Calculated properties

formula  symmetry  functional  result
SSn6Te5  C2/m  r2SCAN+rVV10  mean atoms-in-molecules (AIM) charge on Sn 0.75 e; mean atoms-in-molecules (AIM) charge on Te -0.69 e; mean atoms-in-molecules (AIM) charge on S -1.01 e
PScSe4  P-1  r2SCAN+rVV10  mean atoms-in-molecules (AIM) charge on Sc 1.79 e; mean atoms-in-molecules (AIM) charge on P 0.51 e; mean atoms-in-molecules (AIM) charge on Se -0.57 e
Ni(NO3)2·4H2O  P-1  r2SCAN+U+rVV10  mean atoms-in-molecules (AIM) charge on N 0.90 e; mean atoms-in-molecules (AIM) charge on H 0.64 e; mean atoms-in-molecules (AIM) charge on Ni 1.43 e; mean atoms-in-molecules (AIM) charge on O -0.84 e
Ca3Ga4  Immm  DFT-r2SCAN  mean atoms-in-molecules (AIM) charge on Ca 1.37 e; mean atoms-in-molecules (AIM) charge on Ga -1.02 e
Sc2Pt2InAl3  Cm  DFT-r2SCAN  mean atoms-in-molecules (AIM) charge on Sc 1.59 e; mean atoms-in-molecules (AIM) charge on Pt -3.43 e; mean atoms-in-molecules (AIM) charge on In -0.27 e; mean atoms-in-molecules (AIM) charge on Al 1.32 e
Au5Sc  P-62m  DFT-r2SCAN  mean atoms-in-molecules (AIM) charge on Sc 1.72 e; mean atoms-in-molecules (AIM) charge on Au -0.34 e
Ir2MgY2  Immm  DFT-r2SCAN  mean atoms-in-molecules (AIM) charge on Y 1.65 e; mean atoms-in-molecules (AIM) charge on Mg 1.47 e; mean atoms-in-molecules (AIM) charge on Ir -2.39 e
Li4O6PbTi  C2  DFT-r2SCAN  mean atoms-in-molecules (AIM) charge on Li 0.91 e; mean atoms-in-molecules (AIM) charge on Pb 2.08 e; mean atoms-in-molecules (AIM) charge on Ti 2.32 e; mean atoms-in-molecules (AIM) charge on O -1.34 e
IrS4Sb  C2/m  r2SCAN+rVV10  mean atoms-in-molecules (AIM) charge on Ir 0.64 e; mean atoms-in-molecules (AIM) charge on Sb 1.60 e; mean atoms-in-molecules (AIM) charge on S -0.56 e
AsS2Sc4Se  P2/m  DFT-r2SCAN  mean atoms-in-molecules (AIM) charge on Sc 1.63 e; mean atoms-in-molecules (AIM) charge on As -1.80 e; mean atoms-in-molecules (AIM) charge on Se -1.45 e; mean atoms-in-molecules (AIM) charge on S -1.64 e
K2Sc2Se6U  C2/m  r2SCAN+rVV10  mean atoms-in-molecules (AIM) charge on K 0.81 e; mean atoms-in-molecules (AIM) charge on Sc 1.81 e; mean atoms-in-molecules (AIM) charge on U 1.99 e; mean atoms-in-molecules (AIM) charge on Se -1.21 e
AgCa2F6  P-1  DFT-r2SCAN  mean atoms-in-molecules (AIM) charge on Ag 1.28 e; mean atoms-in-molecules (AIM) charge on Ca 1.70 e; mean atoms-in-molecules (AIM) charge on F -0.78 e